Simulation summary

Q: What does DFT (PBEsol) give for FeCo4Si2 in R-3m?
A: The near-Fermi-level density of states (DOS, window half-width ≈ 0.2 eV) is 0.544 states/eV per atom, the degree of spin polarisation around EF is -19.38 %, the max. atomic spin moment ms is 2.596 μB, the MAE (positive for easy axis) is -0.011 meV/atom, the MCA energy density (+ easy axis, − easy plane) is -0.161 MJ/m³ and the local orbital moment on the most magnetic species is 0.044 μB.